Simulation summary

cubic ZnGa₆PbAs₈ (110) surface (F4̄3m, No. 216) / r²SCAN / ionization energy: 4.98 eV
triclinic ReTe₂Cl₁₂ (001) surface (P1̄, No. 2) / r2SCAN+rVV10 / ionization energy: 6.48 eV
tetragonal Al₂SiO₅ (001) surface (P4₂/mnm, No. 136) / r²SCAN / ionization energy: 7.84 eV
V5Te4 (C2/m), (20-1) surface / r2SCAN+rVV10 / ionization energy: 4.22 eV
tetragonal niobium oxyphosphate (001) surface / r²SCAN / ionization energy: 9.14 eV
orthorhombic Ag₂NiF₄ (010) surface (Pbam, No. 55) / r²SCAN / ionization energy: 6.41 eV
hexagonal bismuth ferrite (BiFeO₃) (P6₃cm, No. 185), (101̄0) face / r2SCAN+rVV10 / ionization energy: 4.81 eV
Mg3V7Si5O20 (C2/m), (001) surface / r2SCAN+U / ionization energy: 4.07 eV
orthorhombic cobalt fluoride (CoF₂) (Pbcn, No. 60), (110) face / r2SCAN+rVV10 / ionization energy: 6.09 eV
rhombohedral CsZr₃F₁₃ (0001) surface (R3̄m, No. 166) / r2SCAN+rVV10 / ionization energy: 8.66 eV
orthorhombic Mn₃Te₂Cl₄ (101) surface (Pnnm, No. 58) / r2SCAN+rVV10 / ionization energy: 5.55 eV
tetragonal Hg₂AsBr (110) surface (I4̄2d, No. 122) / r2SCAN+rVV10 / ionization energy: 5.25 eV
rhombohedral copper chromium disulfide (CuCrS₂) (R3m, No. 160), (112̄0) face / r²SCAN / ionization energy: 5.39 eV
monoclinic GaTi₂TaO₈ (211) surface (P2/c, No. 13) / r²SCAN / ionization energy: 7.93 eV
trigonal magnesium fluorosulfate (MgS₂O₆F₂) (P3̄, No. 147), (0001) face / r2SCAN+rVV10 / ionization energy: 8.66 eV
wurtzite beryllium oxide (101̄0) surface (P6₃mc, No. 186) / r2SCAN+rVV10 / ionization energy: 7.37 eV